Simulation summary

HSE06+D3(BJ) run on C9H5N (#2) finished: calculated smallest direct gap = 3.888 eV, hole mass (harmonic mean over directions) = 3.055 m_e